DFT results

Q: What does LAK on r2SCAN geometries give for a Ga atom (bonded to 4 O; 3.07 Å from the defect) at interstitial H (charge -1; as H on metal; nearest metals Zn at 1.6 Å, Zn at 1.8 Å, Ga at 3.1 Å, Ga at 3.1 Å and Zn at 3.3 Å) in amorphous Ga-Zn oxide (Ga:Zn = 1:1) (remark: such values missed their lab check; a learned potential made the glass; usually not the lowest form at this charge; the sign means little, as η is near 1)?
A: The C_Q(⁷¹Ga) is 15.7 MHz.

Q: What does LAK on r2SCAN geometries give for a Ga atom (bonded to 4 O; 3.73 Å from the defect) at an O vacancy (charge +2; the missing O was bonded to 1 In and 2 Zn; nearest metals Zn at 1.9 Å, Zn at 2.2 Å, Zn at 2.6 Å, In at 3.0 Å and In at 3.4 Å) in a-In–Ga–Zn–O with cation ratio In:Ga:Zn = 1:1:4 (remark: such values missed their lab check; a learned potential made the glass)?
A: The C_Q(⁷¹Ga) is 15.1 MHz.

Task: estimate the r2SCAN with semicore states result for a Ga atom (bonded to 4 O at 1.85 to 1.86 Å) in amorphous In-Ga-O with In:Ga = 1:2 (pristine, quenched model 6) (remark: such values missed their lab check; a learned potential made the glass; the sign means little, as η is near 1).
Answer: C_Q(⁷¹Ga) -13.4 MHz

Q: What does HSE06 on r2SCAN geometries give for a Ga atom (bonded to 4 O; to 5 O without the defect; 3.67 Å from the defect) at an O vacancy (charge 0; the missing O was bonded to 3 Ga; nearest metals Ga at 1.5 Å, Ga at 1.8 Å, Ga at 2.4 Å, Ga at 2.9 Å and In at 3.6 Å) in amorphous In-Ga oxide (In:Ga = 1:5) (remark: such values missed their lab check; a learned potential made the glass)?
A: The C_Q(⁷¹Ga) is 29.8 MHz.

Q: What does LAK on r2SCAN geometries give for a Ga atom (bonded to 4 O; 3.41 Å from the defect) at an O vacancy with one H 2.2 Å away (charge -1; as H on metal; the missing O was bonded to 2 Ga and 1 Zn; the metals nearest to the vacant site are Ga at 1.6 Å, Ga at 1.7 Å, Zn at 2.4 Å, Ga at 3.0 Å and Ga at 3.1 Å) in amorphous Ga-Zn-O with Ga:Zn = 5:1 (remark: such values missed their lab check; a learned potential made the glass; metals trap two of the electrons)?
A: The C_Q(⁷¹Ga) is 10.9 MHz.

Task: estimate the LAK on r2SCAN geometries result for a Ga atom (bonded to 4 O; 3.54 Å from the defect) at an O vacancy with one H 2.6 Å away (charge -1; as H on metal; the missing O was bonded to 1 In and 2 Ga; the metals nearest to the vacant site are Ga at 1.4 Å, In at 1.9 Å, Ga at 2.1 Å, Zn at 3.1 Å and Ga at 3.4 Å) in a-In–Ga–Zn–O with cation ratio In:Ga:Zn = 1:4:1 (remark: such values missed their lab check; a learned potential made the glass; metals trap two of the electrons, and in HSE06 such forms are almost never as stable as charge +1).
Answer: C_Q(⁷¹Ga) -18.4 MHz

Task: estimate the r2SCAN with semicore states result for a Ga atom (bonded to 5 O at 1.90 to 2.10 Å) in amorphous Ga2O3 (defect-free, quenched sample 7) (remark: such values missed their lab check; a learned potential made the glass).
Answer: C_Q(⁷¹Ga) 20.6 MHz

Q: What does HSE06 on r2SCAN geometries give for a Ga atom (bonded to 4 O; 3.11 Å from the defect) at interstitial H (charge -1; as H on metal; nearest metals Ga at 1.5 Å, Ga at 2.4 Å, Ga at 2.8 Å, Ga at 3.1 Å and Ga at 3.3 Å) in a-In–Ga–Zn–O with cation ratio In:Ga:Zn = 2:3:1 (remark: such values missed their lab check; a learned potential made the glass; usually not the lowest form at this charge; includes a lasting rearrangement of the glass)?
A: The C_Q(⁷¹Ga) is -20.1 MHz.

Q: What does r²SCAN give for a Ga atom (bonded to 4 O; 3.62 Å from the defect) at an O vacancy holding one H (charge +1; as H on metal; the missing O was bonded to 2 Ga and 1 Zn; nearest metals Ga at 1.6 Å, Zn at 2.4 Å, Ga at 2.4 Å, Ga at 3.1 Å and Ga at 3.1 Å) in amorphous Ga-Zn-O with Ga:Zn = 2:1 (remark: such values missed their lab check; a learned potential made the glass)?
A: The C_Q(⁷¹Ga) is -17.7 MHz and the EFG asymmetry parameter η is 0.41.

Q: What does LAK on r2SCAN geometries give for a Ga atom (with a share of the trapped electrons; neighbours O at 1.85, 1.90 and 1.90 Å; nearest metal Zn at 2.71 Å; 1.59 Å from the defect) at an O vacancy (charge 0; the missing O was bonded to 1 In, 1 Ga and 1 Zn; nearest metals Ga at 1.6 Å, Zn at 1.6 Å, In at 1.9 Å, Ga at 3.5 Å and Ga at 3.6 Å) in amorphous InGaZnO4 (cooled at 3 K/ps) (remark: such values missed their lab check; a learned potential made the glass)?
A: The C_Q(⁷¹Ga) is -9.7 MHz and the EFG asymmetry parameter η is 0.47.

Task: estimate the LAK on r2SCAN geometries result for a Ga atom (bonded to 4 O; 3.86 Å from the defect) at an O vacancy holding one H (charge +1; as H on metal; the missing O was bonded to 2 Ga and 1 Zn; nearest metals Ga at 2.1 Å, Zn at 2.3 Å, Ga at 2.4 Å, Ga at 3.0 Å and Zn at 3.2 Å) in amorphous Ga-Zn-O with Ga:Zn = 1:2 (remark: such values missed their lab check; a learned potential made the glass; includes a lasting rearrangement of the glass).
Answer: C_Q(⁷¹Ga) 22.1 MHz

Q: What does HSE06 on r2SCAN geometries give for a Ga atom (bonded to 4 O; 2.46 Å from the defect) at interstitial H (charge +1; as a hydroxyl; nearest metals Ga at 2.5 Å, Zn at 2.5 Å, Zn at 2.6 Å, In at 2.8 Å and Ga at 3.0 Å) in a-In–Ga–Zn–O with cation ratio In:Ga:Zn = 1:2:1 (remark: such values missed their lab check; a learned potential made the glass)?
A: The C_Q(⁷¹Ga) is 18.0 MHz.

Q: What does LAK on r2SCAN geometries give for a Ga atom (bonded to 4 O; 3.05 Å from the defect) at an O vacancy (charge +2; the missing O was bonded to 3 In; nearest metals In at 2.0 Å, In at 2.3 Å, In at 2.4 Å, Ga at 3.1 Å and Ga at 3.4 Å) in amorphous In-Ga-Zn oxide (In:Ga:Zn = 3:2:1) (remark: such values missed their lab check; a learned potential made the glass)?
A: The C_Q(⁷¹Ga) is -11.7 MHz.

Q: What does LAK on r2SCAN geometries give for a Ga atom (bonded to 5 O; 3.02 Å from the defect) at an O vacancy holding one H (charge -1; as H on metal; the missing O was bonded to 3 In and 1 Zn; nearest metals In at 2.1 Å, Zn at 2.3 Å, In at 2.4 Å, In at 2.4 Å and In at 3.1 Å) in a-In–Ga–Zn–O with cation ratio In:Ga:Zn = 1:3:6 (remark: such values missed their lab check; a learned potential made the glass; it may ionize in a larger cell; metals trap two of the electrons, and in HSE06 such forms are almost never as stable as charge +1)?
A: The C_Q(⁷¹Ga) is 18.2 MHz.

Q: What does HSE06 on r2SCAN geometries give for a Ga atom (bonded to 4 O; 3.29 Å from the defect) at an O vacancy holding two H (charge 0; as two H on metals; the missing O was bonded to 1 In and 2 Ga; nearest metals Ga at 2.0 Å, Ga at 2.1 Å, In at 2.4 Å, In at 2.9 Å and Ga at 3.6 Å) in amorphous In-Ga oxide (In:Ga = 2:1) (remark: such values missed their lab check; a learned potential made the glass)?
A: The C_Q(⁷¹Ga) is 15.3 MHz.